- Bi3I2LiO4 (Amm2, #38): r2SCAN meta-GGA electron effective mass m* 0.58 m0
- Cs4BiH (C2/c): r²SCAN+rVV10 E above hull 50 meV/atom, energy of cohesion 1.74 eV/atom, theoretical density 4.56 g/cm3, formation energy per atom including spin-orbit coupling -0.407 eV/atom
- Ga2PtRhSr (I-4m2, #119): r2SCAN meta-GGA B0 87 GPa
- C17H16AgClN2 (P-1): r²SCAN+rVV10 E above hull 200 meV/atom, energy of cohesion 4.96 eV/atom, theoretical density 1.77 g/cm3
- Ag2La5Zn (I4/mcm, #140): r2SCAN meta-GGA 5d orbital population per La atom (occupied states) 2.4, La 5d-band center vs. EF (occupied states) -1.21 eV, 4f orbital population per La atom (occupied states) 0.1, La 4f-band center vs. EF (occupied states) -0.97 eV, 4d orbital population per Ag atom (occupied states) 9.7, Ag 4d-band center vs. EF (occupied states) -5.13 eV
- CoNbTi4 (P4/mmm, #123): r2SCAN meta-GGA magnetic moment at the Co site 1.20 μ_B
- Au4Nb (I4/mmm, #139): r2SCAN meta-GGA wavelength of the dip in reflectivity 480 nm, dip reflectivity R_dip 46 %
- Ca2MgPd3Sb4 (P-4m2, #115): r2SCAN meta-GGA unscreened Drude plasma frequency ħω_p 3.35 eV, smallest principal Drude plasma energy ħω_p 1.94 eV, lowest bulk plasmon energy 13.34 eV, solar energy absorption of an opaque layer 50 %, T_vis of a 10 nm film 41 %, width of the hyperbolic region 0.00 eV
- Ge2Ir2Y (I4/mmm, #139): r2SCAN meta-GGA Bader volume averaged over Y sites 15.2 Å^3, Bader volume averaged over Ir sites 20.7 Å^3, Bader volume averaged over Ge sites 15.5 Å^3
- Ag3LaSe3 (R-3, #148): r²SCAN+rVV10 shortest Ag–Se bond length 2.66 Å, shortest La–Se bond length 3.00 Å
- LaRhTiO6 (C2): r2SCAN meta-GGA formation energy per atom -2.45 eV/atom
- Cr2NbPt8 (Immm, #71): r2SCAN meta-GGA 4d orbital population per Nb atom (occupied states) 4.1, Nb 4d-band center vs. EF (occupied states) -3.56 eV, 3d orbital population per Cr atom (occupied states) 4.8, Cr 3d-band center vs. EF (occupied states) -1.89 eV, 5d orbital population per Pt atom (occupied states) 8.9, Pt 5d-band center vs. EF (occupied states) -3.51 eV
- N7Ru2Sr5 (P-1, #2): r2SCAN meta-GGA average partial charge on strontium by Bader partitioning 1.49 e, average partial charge on ruthenium by Bader partitioning 1.27 e, average partial charge on nitrogen by Bader partitioning -1.42 e
- Ba4O18Sb3Sr2Y3 (P1, #1): r2SCAN meta-GGA E above hull 12 meV/atom, energy of cohesion 5.70 eV/atom, theoretical density 6.19 g/cm3, formation energy per atom including spin-orbit coupling -2.934 eV/atom
- PPd8Si2 (C2/m, #12): r2SCAN meta-GGA imaginary part of the interband dielectric function at 0.5 eV 40, imaginary part of the interband dielectric function at 0.75 eV 27, imaginary part of the interband dielectric function at 1 eV 24, imaginary part of the interband dielectric function at 1.25 eV 22, imaginary part of the interband dielectric function at 1.5 eV 21, imaginary part of the interband dielectric function at 2 eV 19
- Eu3Mg5Si5 (Pnma, #62): r2SCAN meta-GGA 5d orbital population per Eu atom (occupied states) 1.9, Eu 5d-band center vs. EF (occupied states) -3.15 eV, 4f orbital population per Eu atom (occupied states) 6.9, Eu 4f-band center vs. EF (occupied states) -0.46 eV, 3p orbital population per Si atom (occupied states) 3.6, Si 3p-band center vs. EF (occupied states) -2.76 eV
- AlCCo2Fe (P4/mmm, #123): r2SCAN meta-GGA average partial charge on iron by Bader partitioning 0.01 e, average partial charge on cobalt by Bader partitioning -0.20 e, average partial charge on aluminum by Bader partitioning 1.62 e, average partial charge on carbon by Bader partitioning -1.23 e
- Ca2LaRuO6 (P-1): HSE06 hybrid DFT theoretical VBM–CBM gap 2.62 eV
- KSb2Se6Th (P21/c, #14): r²SCAN+rVV10 shifted to the HSE06 gap static refractive index n(0) 3.47, optical permittivity ε_opt 12.0, optical constant n at 589 nm 3.99, double refraction at long wavelengths 0.816, birefringence at a wavelength of 589 nm 0.680, lowest photon energy with direct absorption coefficient α_dir ≥ 1 μm⁻¹ 1.51 eV
- ScVFe2 (P4/mmm): r2SCAN meta-GGA R at λ = 450 nm 51 %, R at λ = 550 nm 52 %, R at λ = 633 nm 55 %, R at λ = 650 nm 56 %
- Cl6GaK2Np (R3, #146): r²SCAN+U E above hull 104 meV/atom, theoretical density 3.00 g/cm3
- Ba2RhCu (P63/mmc): r²SCAN+rVV10 5p orbital population per Ba atom (occupied states) 6.0, Ba 5p-band center vs. EF (occupied states) -13.87 eV, 4d orbital population per Rh atom (occupied states) 8.9, Rh 4d-band center vs. EF (occupied states) -1.75 eV, 3d orbital population per Cu atom (occupied states) 9.8, Cu 3d-band center vs. EF (occupied states) -2.81 eV
- Ca3IrLa (C2/m, #12): r2SCAN meta-GGA wavelength of the dip in reflectivity 470 nm, dip reflectivity R_dip 34 %
- Ga3GeLa2Rh4 (P-4m2, #115): r2SCAN meta-GGA width of the hyperbolic region 0.00 eV, average interband contribution to Im(ε) in the 800–2500 nm range 40